Calculated properties

InGa2P3 (space group I-4m2), (100) surface, 3.9 Å film
functional: HSE06@PBE
calculated E<sub>g</sub>^dir: 2.350 eV

ordered Cd<sub>0.5</sub>Hg<sub>0.5</sub>S (space group P3m1, trigonal)
functional: HSE06@PBE
calculated E<sub>g</sub>^dir: 1.143 eV

ZrSiO<sub>4</sub> (zirconium(IV) silicate) (space group I-4m2, tetragonal), (100) facet, 5.6 Å thick film
functional: HSE06@PBE
calculated E<sub>g</sub>^dir: 5.256 eV

ordered PbS<sub>0.4</sub>Se<sub>0.6</sub> (space group I4/mmm, tetragonal)
functional: DFT (PBEsol)
calculated E<sub>g</sub>^dir: 0.155 eV

AlNbO<sub>4</sub> (aluminum orthoniobate) (space group P2<sub>1</sub>, monoclinic)
functional: DFT-LDA
calculated E<sub>g</sub>^dir: 2.636 eV

AlGaInAs<sub>3</sub>(010) surface (space group Imm2, orthorhombic), 6.2 Å thick film
functional: DFT (PBE)
calculated E<sub>g</sub>^dir: 0.850 eV

Pb<sub>5</sub>SSe<sub>2</sub>Te<sub>2</sub>(11-20) surface (space group R3m, rhombohedral), 6.6 Å thick film
functional: PBE0
calculated E<sub>g</sub>^dir: 1.692 eV

In3GaSe4 (space group Cm), sheet, 1 layer
functional: HSE06@PBE
calculated E<sub>g</sub>^dir: 2.435 eV

WSeTe (space group R3m, rhombohedral)
functional: PBE+rVV10L
calculated E<sub>g</sub>^dir: 1.482 eV

3R-MoS2 (space group R3m), sheet, 2 layers
functional: r²SCAN+rVV10
calculated E<sub>g</sub>^dir: 1.815 eV

hexagonal indium mononitride(10-10) surface, 6.1 Å thick film
functional: HSE06 hybrid DFT
calculated E<sub>g</sub>^dir: 1.360 eV
observed: bulk InN (wurtzite, P63mc): band gap 0.7 eV (298 K, approximate)

Sn<sub>2</sub>Mo (space group P6<sub>2</sub>22, hexagonal)
functional: SCAN
calculated E<sub>g</sub>^dir: 0.568 eV

diamond cubic elemental silicon(001) surface (space group Fd-3m, cubic), 15.0 Å thick hydrogen-passivated film
functional: DFT (PBE)
calculated E<sub>g</sub>^dir: 1.002 eV
observed: bulk Si (Fd-3m): smallest direct gap 3.5 eV (single crystal, approximate)

Al<sub>2</sub>GaAs<sub>3</sub>(11-20) surface (space group P3m1, trigonal), 4.0 Å thick film
functional: DFT-LDA
calculated E<sub>g</sub>^dir: 1.931 eV

AlBCO (space group P3m1, trigonal)
functional: HSE06 hybrid DFT
calculated E<sub>g</sub>^dir: 3.009 eV

HfSSe (space group P2<sub>1</sub>/m, monoclinic), 2D sheet, number of layers: 1
functional: PW91
calculated E<sub>g</sub>^dir: 0.921 eV